compound & symmetry & system & functional & remark & result \\
\hline
Dy$_{2}$O$_{3}$ (dysprosium oxide) & #206 & Ti$_\text{i}$ & r²SCAN with HSE06 band edges & a lower state may be missing; less sure for a partly filled d or f shell; the host's gap may be too narrow & trap level E$_{t}$ − E$_{v}$ (+2/+1) 4.01 eV; trap depth E$_{c}$ − E$_{t}$ (+2/+1) 1.44 eV; trap level E$_{t}$ − E$_{v}$ (+1/0) 5.23 eV; trap depth E$_{c}$ − E$_{t}$ (+1/0) 0.22 eV \\
HfO2 & Pca21 & interstitial O, net spin 0 μB at charge 0 and 1 μB at charge -1 & DFT-r2SCAN & one charge is never the lowest (negative U); this method missed its lab check & trap level E$_{t}$ − E$_{v}$ (0/−1) 1.86 eV; trap depth E$_{c}$ − E$_{t}$ (0/−1) 3.07 eV \\
3C-silicon carbide & #216 & C$_\text{Si}$-Al$_\text{Si}$ pair, ground-state structure at each charge state q & DFT-HSE06 & not checked against measurements & trap level E$_{t}$ − E$_{v}$ (0/−1) 0.47 eV; shift per unit pressure of the (0/-1) defect level measured from the valence band edge, E$_{T}$ − E$_{V}$ 0 meV/GPa; d(E$_{C}$ − E$_{T}$)/dp, 0/-1 level -2 meV/GPa \\
rhombohedral barium titanate & #160 & Ru$_\text{i}$ & DFT-HSE06 & a lower state may be missing; less sure for a partly filled d or f shell; a charge may not be stable; the carriers may be the host's own; the host's gap is unsure; this method missed its lab check & trap level E$_{t}$ − E$_{v}$ (+5/+4) 0.21 eV; trap depth E$_{c}$ − E$_{t}$ (+5/+4) 3.94 eV \\